DFT results

r2SCAN meta-GGA predicts that interstitial Ru in alpha-Al2O3 (R-3c) (charge -2, atom: Al with 4 O at 1.78 to 2.32 Å and 1 Ru at 2.18 Å, 2.2 Å from the defect) has a ground-state Bader charge of Al of 2.38 e and a Δq$_{Bader}$(Al) relative to the pristine bulk of -0.13 e.

r2SCAN meta-GGA gives an excess Al atom in non-crystalline MgSiO$_{3}$ (charge state +3, averaged over the lowest-energy site in each cell) (remark: a learned potential made the glass) a Bader charge of Al of 2.59 e and a total magnetisation of 0 μ_B.